Simulation summary

According to TASK, interstitial C near the interface of SiO2 on the polar faces of 4H-SiC (model 3) (0.9 Å into the amorphous SiO2 from interface 1, the Si face, (0001), of 4H-SiC against SiO2, bonded to 1 C + 1 H at charge +2, bonded to 1 C + 1 H + 1 Si at charge -2) (remark: one site in one model; the defect moves or rebonds away from this site; the same calculation in HSE06 missed its lab check) has a Hubbard U of the defect level, U_eff, with q = +1 as the middle charge state of 0.31 eV, a Hubbard U of the defect level, U_eff, with q = 0 as the middle charge state of 3.17 eV and a Hubbard U of the defect level, U_eff, with q = -1 as the middle charge state of -0.02 eV.